crystal & symmetry & case & theory & remark & result \\
\hline
Mn5Co & Cmmm & - & r2SCAN meta-GGA & doubtful & density of states within about 0.2 eV of the Fermi level 0.916 states/eV per atom; spin polarisation near the Fermi level -16.20 %; largest spin moment on one atom 2.939 μB \\
(001) AgPt$_4$ surface & C2/m, No. 12 & d$_{slab}$ = 17.9 Å & TASK & - & density of states within about 0.2 eV of the Fermi level 1.294 states/eV per atom \\